Simulation summary

Formula & Space group & System & Functional & Volume [Å^3/atom] \\
\hline
GeSi$_5$ & Imm2 & +1% uniaxial strain along [001] & GGA-PBEsol & 20.5 \\
ordered Mg$_{0.5}$Zn$_{0.5}$TlF$_3$ & Fm-3m & - & DFT-LDA & 13.0 \\
Cr4Ru & I4/m & - & GGA-PBEsol & 11.7 \\
ordered Rb$_{0.5}$K$_{1.5}$N$_2$F & Cm & at 15 GPa & HSE & 14.3 \\
In$_2$GaPSb$_2$ & P-4m2 & - & PET-OMat-S (machine-learned potential) & 30.9 \\
CsAuH$_3$ & I4/mmm & - & GGA-PBEsol & 17.4 \\
ordered In$_{0.25}$Ga$_{0.75}$P$_{0.75}$Sb$_{0.25}$ & P3m1 & +1.6% biaxial strain in the (11-20) plane & optPBE-vdW & 25.3 \\
MgPd$_5$Al$_4$ & P4/mmm & - & DFT-LDA & 14.1 \\